Calculated properties

amorphous oxide with a metal composition of In:Ga:Zn = 1:4:1, Ga atom (bonded to 5 O; 3.72 Å from the defect) at an O vacancy holding one H (charge +1; as H on metal; the missing O was bonded to 1 In, 1 Ga and 1 Zn; nearest metals Ga at 1.9 Å, In at 2.2 Å, Zn at 2.2 Å, Ga at 3.4 Å and Ga at 3.6 Å) by r²SCAN (remark: not checked against measurements; a learned potential made the glass; without the cell's charged background, about 0.2 eV higher per unit of positive charge; with the core hole its sign may differ) => initial-state Ga 1s binding-energy shift (relative to its element's mean in the defect-free film) -0.13 eV, initial-state Ga 1s binding-energy shift (relative to the same atom without the defect) 0.12 eV
a-In-Ga-O (cation ratio In:Ga = 1:2), Ga atom (bonded to 4 O; 2.64 Å from the defect) at interstitial H (charge -1; as a hydroxyl; nearest metals Ga at 2.5 Å, Ga at 2.5 Å, Ga at 2.5 Å, Ga at 2.6 Å and In at 2.8 Å) by r²SCAN (remark: not checked against measurements; a learned potential made the glass; metals trap two of the electrons, and in HSE06 such forms are almost never as stable as charge +1; includes a lasting rearrangement of the glass; without the cell's charged background, about 0.2 eV higher per unit of positive charge; with the core hole its sign may differ) => initial-state Ga 1s binding-energy shift (relative to its element's mean in the defect-free film) 0.28 eV, initial-state Ga 1s binding-energy shift (relative to the same atom without the defect) 0.17 eV